amorphous In-Ga-O with In:Ga = 1:2, O atom (bonded to 1 In and 3 Ga; 2.72 Å from the defect) at an O vacancy holding two H (charge +2; as one H on metal and a hydroxyl; the missing O was bonded to 3 Ga; nearest metals Ga at 1.8 Å, Ga at 2.3 Å, Ga at 2.7 Å, Ga at 3.0 Å and Ga at 3.0 Å) by r2SCAN meta-GGA (remark: such values missed their lab check; a learned potential made the glass) -> C_Q(¹⁷O) 3.60 MHz, asymmetry parameter η of the electric field gradient tensor 0.46
non-crystalline In–Ga–Zn oxide with [In]:[Ga]:[Zn] = 3:2:1, O atom (neighbours Ga at 1.83 Å (which has 4 O), In at 2.08 Å (5 O), In at 2.23 Å (6 O); 2.41 Å from the defect) at an O vacancy holding one H (charge -1; as H on metal; the missing O was bonded to 2 In and 2 Ga; nearest metals Ga at 1.7 Å, Ga at 1.9 Å, In at 2.9 Å, In at 3.4 Å and In at 3.4 Å) by HSE06 on r²SCAN geometries (remark: such values missed their lab check; a learned potential made the glass; it may ionize in a larger cell; metals trap two of the electrons, and in HSE06 such forms are almost never as stable as charge +1; includes a lasting rearrangement of the glass) -> C_Q(¹⁷O) 5.83 MHz, asymmetry parameter η of the electric field gradient tensor 0.33
amorphous In-Ga-O with In:Ga = 1:5, O atom (bonded to 1 In and 2 Ga; 2.62 Å from the defect) at interstitial H (charge -1; as H on metal; nearest metals Ga at 1.6 Å, Ga at 2.9 Å, In at 3.4 Å, In at 3.4 Å and Ga at 3.5 Å) by HSE06 on r²SCAN geometries (remark: such values missed their lab check; a learned potential made the glass; usually not the lowest form at this charge) -> C_Q(¹⁷O) 6.41 MHz
non-crystalline In–Ga–Zn oxide with [In]:[Ga]:[Zn] = 2:1:3, O atom (bonded to 1 In and 3 Zn; 2.78 Å from the defect) at interstitial H (charge +1; as a hydroxyl; nearest metals Zn at 2.2 Å, Zn at 2.4 Å, Zn at 2.4 Å, Zn at 2.5 Å and Zn at 3.2 Å) by LAK on r²SCAN geometries (remark: such values missed their lab check; a learned potential made the glass; includes a lasting rearrangement of the glass; the sign means little, as η is near 1) -> C_Q(¹⁷O) -1.90 MHz
amorphous In-Ga-Zn oxide (In:Ga:Zn = 1:2:1), O atom (bonded to 2 In and 1 Ga at 1.94 to 2.09 Å), defect-free, quenched sample 5 by HSE06 on r²SCAN geometries (remark: such values missed their lab check; a learned potential made the glass) -> C_Q(¹⁷O) 5.89 MHz
non-crystalline In–Ga–Zn oxide with [In]:[Ga]:[Zn] = 2:3:1, O atom (bonded to 1 In, 2 Ga and 1 Zn; 2.39 Å from the defect) at an O vacancy holding one H (charge +1; as H on metal; the missing O was bonded to 1 In and 2 Ga; nearest metals Ga at 1.8 Å, In at 2.2 Å, Ga at 2.5 Å, Ga at 3.4 Å and Ga at 3.8 Å) by r2SCAN meta-GGA (remark: such values missed their lab check; a learned potential made the glass) -> C_Q(¹⁷O) -1.82 MHz, asymmetry parameter η of the electric field gradient tensor 0.53
amorphous Ga-Zn-O with Ga:Zn = 5:1, O atom (bonded to 3 Ga at 1.83 to 1.91 Å), quenched, defect-free, sample ID 5 by r2SCAN meta-GGA (remark: such values missed their lab check; a learned potential made the glass) -> C_Q(¹⁷O) 5.52 MHz, asymmetry parameter η of the electric field gradient tensor 0.34
amorphous In-Zn-O with In:Zn = 2:1, O atom (bonded to 3 In and 1 Zn; 3.28 Å from the defect) at an O vacancy holding one H (charge +1; as H on metal; the missing O was bonded to 3 In and 1 Zn; nearest metals Zn at 2.0 Å, In at 2.1 Å, In at 2.2 Å, In at 2.8 Å and In at 3.5 Å) by LAK on r²SCAN geometries (remark: such values missed their lab check; a learned potential made the glass) -> C_Q(¹⁷O) 1.63 MHz
non-crystalline In–Ga–Zn oxide with [In]:[Ga]:[Zn] = 1:3:2, O atom (bonded to 1 In, 1 Ga and 1 Zn; 3.74 Å from the defect) at interstitial H (charge -1; as H on metal; nearest metals Ga at 1.8 Å, In at 1.9 Å, Ga at 3.1 Å, Ga at 3.3 Å and Ga at 3.3 Å) by HSE06 on r²SCAN geometries (remark: such values missed their lab check; a learned potential made the glass; usually not the lowest form at this charge; includes a lasting rearrangement of the glass) -> C_Q(¹⁷O) -5.51 MHz
amorphous Ga-Zn oxide (Ga:Zn = 1:2), O atom (bonded to 1 Ga and 3 Zn at 1.87 to 2.21 Å), defect-free, quenched sample 3 by HSE06 on r²SCAN geometries (remark: such values missed their lab check; a learned potential made the glass) -> C_Q(¹⁷O) 5.85 MHz
amorphous Ga-Zn-O with Ga:Zn = 2:1, O atom (bonded to 2 Ga and 1 Zn at 1.84 to 2.05 Å), quenched, defect-free, sample ID 5 by HSE06 on r²SCAN geometries (remark: such values missed their lab check; a learned potential made the glass) -> C_Q(¹⁷O) -5.35 MHz
amorphous InGaZnO4 cooled from the melt at 3 K/ps, O atom (bonded to 1 In, 1 Ga and 1 Zn at 1.82 to 2.07 Å) (the higher in coupling of 2 such), quenched, defect-free, sample ID 6 by r2SCAN meta-GGA (remark: such values missed their lab check; a learned potential made the glass) -> C_Q(¹⁷O) 5.84 MHz, asymmetry parameter η of the electric field gradient tensor 0.38
amorphous In-Ga-Zn oxide (In:Ga:Zn = 1:3:6), O atom (bonded to 1 In and 3 Zn; 3.11 Å from the defect) at interstitial H (charge -1; as H on metal; nearest metals Zn at 1.7 Å, Zn at 1.7 Å, Ga at 2.9 Å, Zn at 3.1 Å and Ga at 3.4 Å) by r2SCAN meta-GGA (remark: such values missed their lab check; a learned potential made the glass; usually not the lowest form at this charge; the sign means little, as η is near 1) -> C_Q(¹⁷O) 1.92 MHz, asymmetry parameter η of the electric field gradient tensor 0.98
non-crystalline In–Ga–Zn oxide with [In]:[Ga]:[Zn] = 1:4:1, O atom (bonded to 3 Ga; 3.46 Å from the defect) at interstitial H (charge -1; as a hydroxyl; nearest metals Ga at 2.4 Å, Ga at 2.4 Å, Ga at 2.5 Å, In at 2.6 Å and Ga at 2.8 Å) by LAK on r²SCAN geometries (remark: such values missed their lab check; a learned potential made the glass; metals trap two of the electrons, and in HSE06 such forms are almost never as stable as charge +1; includes a lasting rearrangement of the glass) -> C_Q(¹⁷O) 5.81 MHz
amorphous In-Ga-O with In:Ga = 2:1, O atom (bonded to 2 In and 1 Ga at 1.86 to 2.13 Å), quenched, defect-free, sample ID 4 by r2SCAN meta-GGA (remark: such values missed their lab check; a learned potential made the glass) -> C_Q(¹⁷O) 5.30 MHz, asymmetry parameter η of the electric field gradient tensor 0.85
amorphous Ga-Zn-O with Ga:Zn = 1:5, O atom (bonded to 1 Ga and 2 Zn; 2.69 Å from the defect) at an O vacancy (charge +2; the missing O was bonded to 2 Ga and 1 Zn; nearest metals Ga at 1.9 Å, Zn at 2.2 Å, Zn at 3.3 Å, Zn at 3.5 Å and Zn at 3.5 Å) by r2SCAN meta-GGA (remark: such values missed their lab check; a learned potential made the glass; includes a lasting rearrangement of the glass) -> C_Q(¹⁷O) 5.24 MHz, asymmetry parameter η of the electric field gradient tensor 0.86
non-crystalline In–Ga–Zn oxide with [In]:[Ga]:[Zn] = 3:1:1, O atom (bonded to 4 In at 2.10 to 2.26 Å), quenched, defect-free, sample ID 6 by HSE06 on r²SCAN geometries (remark: such values missed their lab check; a learned potential made the glass) -> C_Q(¹⁷O) 2.07 MHz
non-crystalline In–Ga–Zn oxide with [In]:[Ga]:[Zn] = 4:1:1, O atom (bonded to 1 In and 3 Ga; 3.61 Å from the defect) at interstitial H (charge +1; as a hydroxyl; nearest metals Zn at 2.4 Å, Ga at 2.5 Å, In at 2.6 Å, In at 2.8 Å and In at 2.9 Å) by HSE06 on r²SCAN geometries (remark: such values missed their lab check; a learned potential made the glass) -> C_Q(¹⁷O) -3.40 MHz
amorphous Ga-Zn oxide (Ga:Zn = 1:1), O atom (bonded to 1 Ga and 3 Zn; 2.89 Å from the defect) at interstitial H (charge -1; as a hydroxyl; nearest metals Zn at 2.5 Å, Ga at 2.5 Å, Zn at 2.5 Å, Ga at 2.6 Å and Ga at 3.0 Å) by LAK on r²SCAN geometries (remark: such values missed their lab check; a learned potential made the glass; metals trap two of the electrons; includes a lasting rearrangement of the glass) -> C_Q(¹⁷O) 4.40 MHz
amorphous Ga2O3, O atom (bonded to 3 Ga; 3.89 Å from the defect) at interstitial H (charge -1; as H on metal; nearest metals Ga at 1.7 Å, Ga at 1.9 Å, Ga at 2.8 Å, Ga at 3.2 Å and Ga at 3.3 Å) by HSE06 on r²SCAN geometries (remark: such values missed their lab check; a learned potential made the glass; usually not the lowest form at this charge) -> C_Q(¹⁷O) 4.45 MHz
non-crystalline In–Ga–Zn oxide with [In]:[Ga]:[Zn] = 5:1:3, O atom (bonded to 1 In and 2 Ga; 3.71 Å from the defect) at interstitial H (charge -1; as a hydroxyl; nearest metals Zn at 2.3 Å, Zn at 2.4 Å, In at 2.5 Å, Zn at 2.7 Å and Ga at 2.8 Å) by HSE06 on r²SCAN geometries (remark: such values missed their lab check; a learned potential made the glass; the structure isn't a minimum in HSE06; it may ionize in a larger cell; metals trap two of the electrons, and in HSE06 such forms are almost never as stable as charge +1; includes a lasting rearrangement of the glass; the sign means little, as η is near 1) -> C_Q(¹⁷O) 4.84 MHz
In2O3 with an amorphous structure, O atom (bonded to 4 In; 1.70 Å from the defect) at an O vacancy (charge +2; the missing O was bonded to 3 In; nearest metals In at 2.0 Å, In at 2.1 Å, In at 2.2 Å, In at 3.4 Å and In at 3.6 Å) by r2SCAN meta-GGA (remark: such values missed their lab check; a learned potential made the glass) -> C_Q(¹⁷O) -2.86 MHz, asymmetry parameter η of the electric field gradient tensor 0.88
amorphous In-Zn oxide (In:Zn = 1:2), O atom (bonded to 4 Zn; 3.68 Å from the defect) at interstitial H (charge -1; as a hydroxyl; nearest metals Zn at 2.2 Å, Zn at 2.4 Å, Zn at 2.5 Å, Zn at 2.5 Å and Zn at 2.6 Å) by LAK on r²SCAN geometries (remark: such values missed their lab check; a learned potential made the glass; it may ionize in a larger cell; metals trap two of the electrons, and in HSE06 such forms are almost never as stable as charge +1; includes a lasting rearrangement of the glass) -> C_Q(¹⁷O) -3.41 MHz
non-crystalline In–Ga–Zn oxide with [In]:[Ga]:[Zn] = 2:1:1, O atom (bonded to 3 In and 1 Ga; 2.65 Å from the defect) at an O vacancy holding two H (charge +2; as one H on metal and a hydroxyl; the missing O was bonded to 1 In, 2 Ga and 1 Zn; nearest metals Ga at 1.7 Å, Zn at 2.0 Å, In at 2.2 Å, Ga at 2.9 Å and In at 3.8 Å) by LAK on r²SCAN geometries (remark: such values missed their lab check; a learned potential made the glass) -> C_Q(¹⁷O) 1.71 MHz
amorphous In-Zn-O with In:Zn = 5:1, O atom (bonded to 4 In at 2.07 to 2.36 Å), quenched, defect-free, sample ID 4 by r2SCAN meta-GGA (remark: such values missed their lab check; a learned potential made the glass) -> C_Q(¹⁷O) 1.93 MHz, asymmetry parameter η of the electric field gradient tensor 0.73
amorphous In-Ga-O with In:Ga = 3:1, O atom (bonded to 3 In and 1 Ga at 1.88 to 2.30 Å), quenched, defect-free, sample ID 8 by r2SCAN meta-GGA (remark: such values missed their lab check; a learned potential made the glass) -> C_Q(¹⁷O) -2.37 MHz, asymmetry parameter η of the electric field gradient tensor 0.44
amorphous In-Zn-O with In:Zn = 1:5, O atom (of a hydroxyl; neighbours Zn at 1.99 Å (which has 5 O), Zn at 2.03 Å (4 O), Zn at 2.15 Å (5 O); H at 0.967 Å; 0.97 Å from the defect) at interstitial H (charge +1; as a hydroxyl; nearest metals Zn at 2.2 Å, Zn at 2.3 Å, Zn at 2.5 Å, Zn at 2.8 Å and Zn at 2.9 Å) by LAK on r²SCAN geometries (remark: such values missed their lab check; a learned potential made the glass) -> C_Q(¹⁷O) -7.59 MHz, asymmetry parameter η of the electric field gradient tensor 0.14